First-principles data

- Sc2TaFe (Imm2): r²SCAN bulk modulus B0 91 GPa
- Sc5Zr3 (No. 31): r²SCAN per-atom electron population of the occupied Sc(3d) states 1.8, occupied Sc 3d band centre relative to EF -0.93 eV, per-atom electron population of the occupied Zr(4d) states 3.2, occupied Zr 4d band centre relative to EF -1.12 eV